DFT results

| crystal | space group | case | functional | remark | result |
|---|---|---|---|---|---|
| α-cristobalite SiO2(101) with 4.9 single silanols per nm² | - | band of the bend of CH bonded to two C and Hf (mixed with the C-C stretch of CH bonded to two C and Hf; the 2nd highest in wavenumber of 7 such; 2 modes per cell) at the reacting site after the step O-H* + Hf(MeCp)2Me(OMe) → O-Hf(MeCp)Me(OMe)* + MeCpH, 1.6 nm² cell | r²SCAN+rVV10 | the product may have lower forms | fraction of the band's vibrational character from the assigned motion 53 % |
| Co(CO)₃(NO) adsorbed on the Cl-precovered (6.8 nm⁻²), Co/Si-terminated CoSi(100) surface | - | lateral cell area: 1.17 nm² | r²SCAN+rVV10//rev-vdW-DF2 | the slab's lower magnetic state isn't used; a rough estimate, and no saddle; the path's top lies elsewhere | E_pen through the adlayer (relative to the gas phase) 0.56 eV |
| beta-Ga₂O₃ | C2/m | interstitial C (Cᵢ), charge +1, spin 1/2, about C1 symmetry, nucleus: Ga with 3 O at 1.82 to 1.86 Å and 1 C at 1.89 Å, 1.89 Å from the atom with the most spin | DFT-HSE06 | this charge is never the stable one; the isotropic part lacks core polarization | smallest-magnitude principal value of the ⁶⁹Ga hyperfine tensor -80.0 MHz; ⁶⁹Ga principal hyperfine coupling constant (second largest in magnitude) -112 MHz; principal value of A(⁶⁹Ga) with the greatest magnitude -122 MHz |
| indium zinc oxide (amorphous, 1 In per 2 Zn) | - | O atom (bonded to 2 In and 1 Zn; 2.76 Å from the defect) at interstitial H (charge +1; as a hydroxyl; nearest metals Zn at 2.4 Å, Zn at 2.5 Å, Zn at 2.6 Å, In at 2.7 Å and Zn at 3.0 Å) | HSE06 on r²SCAN geometries | such values missed their lab check; a learned potential made the glass | ¹⁷O C_Q 4.66 MHz |